When Pm-3m SrTiO3(100) on Pnma CaZrO3(010) is calculated with r2SCAN+rVV10, the separation work is 2.96 J m-2, the shortest film–substrate distance is 1.92 Å and the interface dipole is 1.74 eV.